## a free-standing (-111) film of 6 cation layers cut from monoclinic (P21/c) HfO2, bare, doped with 2 Dy for Hf and 1 O vacancy per 44 Å² cell, dopants in the outermost cation layer
r²SCAN+rVV10 results
remark: this method missed its lab check
segregation energy from the film's middle (negative if favorable): -1.205 eV per Dy